Task: estimate the dielectric-dependent PBE0 result for the amorphous Al$_{0.9}$Si$_{0.1}$O$_{1.55}$–4H-SiC interface (remark: a learned potential made the glass).
Answer: calculated dielectric film band gap (E$_{g}$) 7.502 eV

Task: estimate the HSE06 with r2SCAN's spin-orbit shift result for monolayer PtSTe stacked on monolayer MoTe$_{2}$.
Answer: calculated energy gap of MoTe$_{2}$ 1.367 eV and calculated energy gap of PtSTe 1.230 eV

Q: What does r2SCAN+rVV10 give for In (101) on top of Ta$_{2}$C (0001)?
A: The interfacial cleavage energy is 3.21 J/m², the work of adhesion (limited to the metal's work of cohesion) is 1.03 J/m², the θ$_{c}$ is 0 deg and the interlayer distance at the interface is 2.41 Å.

Q: What does r²SCAN give for the Ag/ZnTe (001) interface?
A: The specific interfacial energy is 0.60 J/m².

Task: estimate the r2SCAN+rVV10 result for R-3m Ba3V2O8(0001) on R-3m Ba3Nb2O8(0001).
Answer: work of separation (WoS) 1.48 J/m², minimum distance across the interface d$_{min}$ 2.73 Å and interface dipole Δ 0.10 eV

Q: What does r2SCAN+rVV10 with HSE06 band edges give for V (110) on top of Ta$_{2}$O$_{5}$ (111)?
A: The n-type barrier height is 0.49 eV.

Q: What does r²SCAN give for amorphous Hf0.6Ge0.4O2 on 4H-SiC (remark: a learned potential made the glass)?
A: The gate insulator density ρ$_{ins}$ is 6.587 g/cc and the insulator's high-frequency relative permittivity ε$_{∞}$ is 3.379.

Task: estimate the r2SCAN+rVV10 with HSE06 band edges result for cubic ScS (100)/orthorhombic InS (100) (remark: this method failed a lab check: a barrier's change between two metals on one substrate).
Answer: n-type barrier height 0.10 eV and p-type barrier height 1.79 eV

Q: What does HSE06 give for N-doped NiGe(101)/Ge(111) interface (N on Ge site) (1.79 × 10¹⁴ atoms per square centimeter) (remark: another sort of site lies lower; an idealized interface; the same calculation in r2SCAN failed its lab check)?
A: The electron Schottky barrier height is 0.61 eV and the SBH for holes is 0.14 eV.

Q: What does a dielectric-dependent hybrid + spin-orbit coupling give for Ba0.5Sr0.5TiO3/K0.5Ag0.5NbO3 on SrTiO3(001)?
A: The valence band offset ΔE$_{v}$ (positive if lower in K$_{0.5}$Ag$_{0.5}$NbO$_{3}$) is -0.276 eV, the calculated energy gap of Ba$_{0.5}$Sr$_{0.5}$TiO$_{3}$ is 3.300 eV and the calculated energy gap of K$_{0.5}$Ag$_{0.5}$NbO$_{3}$ is 2.588 eV.

Task: estimate the r2SCAN+rVV10 result for a film of cubic C (111) on orthorhombic MgB$_{4}$ (100).
Answer: minimum distance across the interface d$_{min}$ 1.66 Å

Task: estimate the r²SCAN result for the Ta$_{2}$AlC/InAlAs$_{2}$ (001) interface.
Answer: specific interfacial energy 0.64 J/m²

Task: estimate the r2SCAN+rVV10 result for a film of orthorhombic MoP$_{2}$ (111) on monoclinic NbSe$_{3}$ (001).
Answer: work of separation (WoS) 0.92 J/m², minimum distance across the interface d$_{min}$ 2.37 Å and junction contact potential 0.26 eV

Task: estimate the r²SCAN result for substitutional Fe on the Al or Ga site at the AlN/GaN(0001) heterointerface (2.85 × 10¹⁴ atoms per square centimeter).
Answer: substitutional impurity energy on the gallium site in the bulk region of GaN, referenced to the principal interface site 0.07 eV, energy on the Ga site in the fifth atomic layer of GaN relative to the main interface site 0.07 eV, site energy for Ga-site substitution in the third atomic plane of GaN (referenced to the main interfacial site) 0.07 eV, relative energy E$_{rel}$ at the gallium site in the 1st atomic plane of GaN (main interface site taken as zero) 0.05 eV, dopant energy on the Al lattice site in the second AlN atomic layer from the interface, relative to the primary interface site 0.00 eV and substitutional impurity energy on the aluminum site in the bulk region of AlN, referenced to the principal interface site 0.00 eV

Q: What does r2SCAN+rVV10 give for Cr (110) on top of TaSi$_{2}$ (11−21) (remark: this method failed its lab check)?
A: The interfacial cleavage energy is 4.14 J/m², the work of adhesion (limited to the metal's work of cohesion) is 4.14 J/m² and the θ$_{c}$ is 71 deg.

Task: estimate the r2SCAN+rVV10 result for CoAl (110) on top of NaF (001) (remark: this method failed a lab check: a work of adhesion's change between two substrates).
Answer: interfacial cleavage energy 0.38 J/m², work of adhesion (limited to the metal's work of cohesion) 0.38 J/m² and θ$_{c}$ 149 deg

Task: estimate the r2SCAN+rVV10 with HSE06 band edges result for P63/mmc Nb2AlC(0001) on Pmc21 AlGaN2(100) [wurtzite (11-20)] (remark: this method failed a lab check: a barrier's change between two metals on one substrate).
Answer: n-type barrier height 1.58 eV and p-type barrier height 2.81 eV

Q: What does r2SCAN with HSE06 band edges give for the interface between largely disordered SrTi and amorphous Al$_{2}$O$_{3}$, interfacial oxygen 7 nm⁻² (remark: a learned potential made the glass; doubtful)?
A: The p-type barrier height is 5.144 eV.

Q: What does r2SCAN+rVV10 give for a film of trigonal CaMg$_{2}$As$_{2}$ (10-11) on SiO$_{2}$ (100) [P4$_{1}$2$_{1}$2]?
A: The minimum distance across the interface d$_{min}$ is 1.96 Å.

Q: What does r2SCAN+rVV10 give for a film of tetragonal CdSiAs$_{2}$ (110) on cubic InSb (110)?
A: The work of separation (WoS) is 0.66 J/m², the minimum distance across the interface d$_{min}$ is 2.63 Å and the interface dipole Δ is 0.37 eV.

Task: estimate the r²SCAN result for the interface between largely disordered BeTa and amorphous HfSiO$_{4}$, interfacial oxygen 2 nm⁻² (remark: a learned potential made the glass; this method failed its lab check).
Answer: gate electrode EWF 3.887 eV

Task: estimate the r2SCAN+rVV10 with HSE06 band edges result for hexagonal LaGa$_{2}$ (0001)/trigonal ZrSe$_{2}$ (0001) (remark: this method failed a lab check: a barrier's change between two metals on one substrate).
Answer: n-type barrier height 0.14 eV and p-type barrier height 0.71 eV

Task: estimate the r2SCAN+rVV10 result for NiAl (110) on top of Sc$_{2}$O$_{3}$ (110) (remark: this method failed a lab check: a work of adhesion's change between two substrates).
Answer: interfacial cleavage energy 1.11 J/m², work of adhesion (limited to the metal's work of cohesion) 1.11 J/m² and θ$_{c}$ 117 deg

Q: What does HSE06 + spin-orbit coupling give for the GaP–AlP heterointerface on AlP(110)?
A: The conduction band offset ΔE$_{c}$ (positive if lower in GaP) is -0.573 eV, the valence band offset ΔE$_{v}$ (positive if lower in AlP) is 0.622 eV, the calculated energy gap of GaP is 2.201 eV and the calculated energy gap of AlP is 2.250 eV.
Experimentally, the interface of AlP with GaP (zincblende) has a valence band offset of 0.55 eV (GaP's edge is the higher).